DFT results

SevenNet-l3i5 (machine-learned potential) predicts that FeMnW<sub>4</sub>B<sub>4</sub> (P4/m) has a Voigt–Reuss–Hill shear modulus of 105.9 GPa, a Hill-averaged Young's modulus of 285.6 GPa, a c<sub>11</sub> of 386.2 GPa, a c<sub>12</sub> of 250.5 GPa, a c<sub>13</sub> of 285.5 GPa and a c<sub>33</sub> of 432.6 GPa. PBE gives Zn<sub>2</sub>CdS<sub>2</sub>Te (Imm2) (lattice fixed to that of MgZn<sub>2</sub>S<sub>2</sub>Te) a calculated direct band gap of 0.719 eV. PBE+D4 predicts that CdZnSeTe (Pmm2) (ε = +2% along [010], all other strain components zero) has a m<sub>e</sub>* of 0.06 m₀. GLLB-SC gives MoSeTe (P6<sub>3</sub>mc) (-0.8% (0001) biaxial strain) a calculated direct band gap of 1.579 eV. r2SCAN predicts that In<sub>3</sub>NP<sub>2</sub> (Pm) (-1.6% (001) biaxial strain) has an atomic volume of 21.4 Å³/atom. PBEsol gives BaFeO3 (Pm-3m) (on the lattice of SrFeO3) an avg. NN distance r<sub>NN</sub> of 2.055 angstrom and a mean bond length between the Ba site and its 12 nearest neighbours of 2.684 angstrom. LDA predicts that Th<sub>2</sub>N<sub>2</sub>Se (I4/mmm) has a static relative permittivity of 38.7. In the lab, AlN (hexagonal, P63mc) shows a density of 3.26 g/cm³ (theoretical). PBEsol gives AlN (P6<sub>3</sub>/mmc) a mass per unit volume of 4.026 g/cm^3, an avg. NN distance r<sub>NN</sub> of 2.038 angstrom, a lattice parameter along the a axis of 2.836 angstrom, a unit-cell edge length c of 4.856 angstrom and a shortest interatomic distance involving Al of 2.038 angstrom. PBE+rVV10L gives SnC (P6<sub>3</sub>mc) (at 8 GPa) a calculated band gap of 1.16 eV. PBE gives Pd<sub>8</sub>PI (P-4) an atomic volume of 16.6 Å³/atom. PBEsol gives Al<sub>4</sub>PdAu (Cccm) an atomic volume of 16.5 Å³/atom. PBEsol gives Co3Ni2Si10 (Immm) (+3% biaxial strain in the (001) plane) a lattice parameter along the a axis of 3.877 angstrom, a b lattice parameter of 5.493 angstrom, a unit-cell edge length c of 18.35 angstrom, a mass per unit volume of 4.886 g/cm^3, an avg. NN distance r<sub>NN</sub> of 2.308 angstrom and a shortest bond length from Co to its first coordination sphere of 2.299 angstrom.